First-principles data

Task: estimate the ωB97X-D3(BJ) result for gaseous TeF⁻ (singlet, anion of: tellurium monofluoride).
Answer: r(Te-F) 2.001 Å